We ran DFT-r2SCAN on YAg2Zn3 in P6/mmm, no. 191 and found that its heat of formation is -0.28 eV/atom.
When RbTiNbO5 in Pnma, no. 62 is calculated with DFT-r2SCAN, the heat of formation is -2.98 eV/atom.
When Sr3Pt3Zn2 in Cmcm, no. 63 is calculated with DFT-r2SCAN, the heat of formation is -0.79 eV/atom.
We ran r2SCAN+rVV10 on KPrSe2 in R-3m, no. 166 and found that its heat of formation is -2.03 eV/atom.
When Na7Sr8Mn8CuH48 in Imm2, no. 44 is calculated with DFT-r2SCAN, the heat of formation is -0.32 eV/atom.
We ran r2SCAN+rVV10 on PrCuSb2 in P4/nmm, no. 129 and found that its heat of formation is -0.79 eV/atom.
When Mn3FeGe2 in Amm2, no. 38 is calculated with r2SCAN+rVV10, the heat of formation is -0.11 eV/atom.
When Na2HoWO4(PO4) in Ibca, no. 73 is calculated with DFT-r2SCAN, the heat of formation is -2.77 eV/atom.
We ran r2SCAN+U on Cu2Mn3O8 in C2/m, no. 12 and found that its heat of formation is -1.52 eV/atom.
When Ra4GeSiSe8 in Pmc21 is calculated with r2SCAN+rVV10, the heat of formation is -1.60 eV/atom.
We ran r2SCAN+rVV10 on La4Sb2Te in I-42d, no. 122 and found that its heat of formation is -1.42 eV/atom.
When HfSiO4 (I41/amd) is measured, the formation enthalpy is -2050.6 kJ/mol (hafnon (zircon structure), 298 K, drop solution calorimetry). When hafnium orthosilicate in I41/amd, no. 141 is calculated with DFT-HSE06, the heat of formation is -3.31 eV/atom.
We ran DFT-r2SCAN on ScTaGe in I4/mmm, no. 139 and found that its heat of formation is -0.64 eV/atom.
When InGa3O6 in Cm is calculated with DFT-r2SCAN, the heat of formation is -2.00 eV/atom.
When zirconium diarsenide in Pnma, no. 62 is calculated with DFT-r2SCAN, the heat of formation is -0.96 eV/atom.
When Sr3Zn in P4/mmm (no spin) is calculated with r2SCAN+rVV10, the heat of formation is -0.08 eV/atom.